Simulation summary

- protolytic elimination of HF from RuF5 + H2O2 to form Ru(OOH)F4 in the gas phase: transition-state theory with Eckart tunneling on ωB97M-V//ωB97X-D3(BJ) (ωB97X-V for some structures) (remark: this method missed its lab check on rates; overstated, as the saddle lies below the reactants) log10 of the reaction probability per collision (100 °C, high-pressure limit) -0.1, log10 of the reaction probability per collision (200 °C, high-pressure limit) -0.5, log10 of the reaction probability per collision (300 °C, high-pressure limit) -1.0, log10 of the reaction probability per collision (400 °C, high-pressure limit) -1.4